DFT results

HfSi2C3 (Cmc21), (110) surface, 14.9 Å film; PET-OMat-S+D3(BJ) (machine-learned potential); surface energy γ: 2.4 J m-2
NiCuZn2 (Pmmm), (110) surface, 6.3 Å film; DFT (r2SCAN) (remark: doubtful: it includes the strain energy of another functional's geometry); surface energy γ: 1.4 J m-2
Ta (Im-3m), (110) surface, 11.6 Å film; DFT (PBE); surface energy γ: 2.3 J m-2 [measured: Ta (Im-3m): mean surface energy 2.5 J/m² (at the melting point)]
Zr3C2(0001) (R-3c), 8.0 Å film; DFT (PBEsol); surface energy γ: 1.2 J m-2
TaIrSi (Pnma), (010) surface, 5.7 Å film; optB88-vdW (remark: doubtful: it includes the strain energy of another functional's geometry); surface energy γ: 2.9 J m-2
ordered Hf0.5Zr0.5N(110) (P4/mmm), 9.1 Å film; MACE-MPA-0 (machine-learned potential); surface energy γ: 1.4 J m-2
AuCuSn2(11-20) (P-3m1), 8.5 Å film; DFT (PBEsol); surface energy γ: 0.9 J m-2
NaInSe2(11-20) (R-3m), 7.9 Å film; DFT (PBEsol); surface energy γ: 0.3 J m-2
GaVC2(11-20) (P6_3mc), 8.2 Å film; PET-MAD-S 1.6 (machine-learned potential); surface energy γ: 2.0 J m-2
In2SbBi(010) (P2_1/m), 4.8 Å film; DFT (PBEsol); surface energy γ: 0.4 J m-2
Al2NP(11-20) (P3m1), 3.5 Å film; PET-OMAD-S (machine-learned potential); surface energy γ: 0.5 J m-2
ordered NiGe0.5Si0.5(010) (Pmc2_1), 11.3 Å film; DFT (PBEsol); surface energy γ: 2.2 J m-2
β-molybdenum digermanide(101) (I4/mmm), 15.5 Å film; PET-OMat-S (machine-learned potential); surface energy γ: 1.4 J m-2
hexagonal close-packed aluminium(10-10), 12.4 Å film; DFT (PBEsol) (remark: doubtful: it includes the strain energy of another functional's geometry); surface energy γ: 1.0 J m-2 [measured: Al (phase not stated): mean surface energy 1.08 J/m² (at melting point)]
Sn4Ge3(001) (C2/m), 12.3 Å film; DFT (PBEsol) (remark: doubtful: it includes the strain energy of another functional's geometry); surface energy γ: 0.4 J m-2
MgSc2Ga2(100) (P4/mbm), 10.9 Å film; DFT (r2SCAN) (remark: doubtful: it includes the strain energy of another functional's geometry); surface energy γ: 1.6 J m-2
PbCdSeTe(11-20) (R3m), 6.5 Å film; SevenNet-0 (machine-learned potential); surface energy γ: 0.2 J m-2
HfNiGe2(100) (Pmn2_1), 5.8 Å film; PET-OMat-S (machine-learned potential); surface energy γ: 1.2 J m-2
CoPt3Ni2(110) (P4/mmm), 5.7 Å film; EAM (force field); surface energy γ: 2.5 J m-2
NiCu2(100) (C2/m), 3.8 Å film; SevenNet-l3i5 (machine-learned potential); surface energy γ: 1.7 J m-2
BeTiCTe (R3m), (11-20) surface, 8.4 Å film; PET-MAD-S 1.6 (machine-learned potential) (remark: doubtful: the cells may differ in a second way, such as a distortion that only some of them made, so their differences needn't come from the stated change); surface energy γ: -1.0 J m-2
ordered In0.5Al0.5N(11-20) (P3m1), 5.0 Å film; DFT (r2SCAN); surface energy γ: 1.7 J m-2
rock-salt tantalum(IV) carbide(110) (Fm-3m), 11.0 Å film; vdW-DF-C09 (remark: doubtful: it includes the strain energy of another functional's geometry); surface energy γ: 3.9 J m-2 [measured: TaC (phase not stated): mean surface energy 1.29 J/m² (1373 K)]
rhombohedral LaAlO3 (R-3c), (11-20) surface, 10.7 Å film; PBE+D3 (remark: doubtful: it includes the strain energy of another functional's geometry); surface energy γ: 1.8 J m-2